Simulation summary

VMoN₂ in P6̄m2, hexagonal by r²SCAN+D3(BJ) → density of states N(E) averaged over approximately EF ± 0.2 eV 0.460 states/eV per atom, mean Fermi velocity ⟨vF⟩ 4.388 10⁵ m/s
Ti₆NiAl in Pm3̄, cubic, +1% biaxial strain parallel to (001) by optPBE-vdW → density of states N(E) averaged over approximately EF ± 0.2 eV 1.452 states/eV per atom, strain energy 1.579 meV per atom, average in-plane stress (σxx + σyy)/2 (tensile > 0) 1.910 GPa
Zn₂LaAuTe₄ in P2/m, monoclinic, at 4 GPa by DFT (r2SCAN) (remark: doubtful: the cells may differ in a second way, such as a distortion that only some of them made, so their differences needn't come from the stated change) → density of states N(E) averaged over approximately EF ± 0.2 eV 0.106 states/eV per atom
NbSn2S3Se3 in R3, at 4 GPa by hybrid DFT (HSE06) (remark: doubtful: the average over energy may be far from the value at the Fermi level itself, and can even change the other way) → density of states N(E) averaged over approximately EF ± 0.2 eV 0.175 states/eV per atom
TiVPd₄ in C2/m, monoclinic by DFT (r2SCAN) → density of states N(E) averaged over approximately EF ± 0.2 eV 0.858 states/eV per atom, arithmetic mean of the Voigt and Reuss shear moduli 56.30 GPa, VRH Young's modulus 153.9 GPa, polycrystalline Poisson's ratio ν (Hill average) 0.367, longitudinal sound speed in the polycrystalline material 5.190 km s⁻¹, transverse wave speed cT in a polycrystalline solid 2.379 km s⁻¹
Ta₂VS₂Se₄ in P3m1, trigonal by r²SCAN+rVV10 (remark: doubtful: the cells may be in different spin or electronic states, so their differences needn't come from the stated change) → density of states N(E) averaged over approximately EF ± 0.2 eV 0.569 states/eV per atom, spin polarization around the Fermi energy 10.90 %
ZrAl3-type Pd3In in I4/mmm, +1.5% uniaxial strain along [001] by r²SCAN-L (remark: doubtful: the average over energy may be far from the value at the Fermi level itself, and can even change the other way) → density of states N(E) averaged over approximately EF ± 0.2 eV 0.365 states/eV per atom
YbMn₂Ga₂ in I4/mmm, tetragonal by MS-B86bl (remark: not the ground state; 4f moments left out) → density of states N(E) averaged over approximately EF ± 0.2 eV 0.781 states/eV per atom, spin polarization around the Fermi energy -52.67 %, largest on-site spin moment 3.219 μ_B
Ga₄Se₃S₂ in C2/m, monoclinic by hybrid DFT (HSE06) → density of states N(E) averaged over approximately EF ± 0.2 eV 0.166 states/eV per atom
Ga₂AsSb in R3m, rhombohedral by DFT (LDA) → density of states N(E) averaged over approximately EF ± 0.2 eV 0.031 states/eV per atom
UPtSn in P6̄2m, hexagonal, +1.5% strain along [11̄00], no Poisson relaxation by DFT (LDA) → density of states N(E) averaged over approximately EF ± 0.2 eV 2.663 states/eV per atom, spin polarization around the Fermi energy 72.82 %, largest on-site spin moment 2.189 μ_B
GeNS₃ in R3̄, rhombohedral by DFT (LDA) (remark: doubtful) → density of states N(E) averaged over approximately EF ± 0.2 eV 0.224 states/eV per atom